{"compound": "Ca2GeO4", "space_group": "Pnma", "method": "r²SCAN+U", "calculated E_g^dir [eV]": 4.43}
{"compound": "tetragonal AgCuZnSiTe4", "space_group": "#82", "method": "hybrid DFT (HSE06)", "calculated E_g^dir [eV]": 1.65, "calculated E_g (with SOC) [eV]": 1.44}
{"compound": "monoclinic BaAs2S4", "space_group": "#14", "method": "hybrid DFT (HSE06)", "calculated E_g^dir [eV]": 2.53, "calculated E_g (with SOC) [eV]": 2.43}
{"compound": "monoclinic InB3O6", "space_group": "#5", "method": "hybrid DFT (HSE06)", "calculated E_g^dir [eV]": 5.59, "calculated E_g (with SOC) [eV]": 5.27}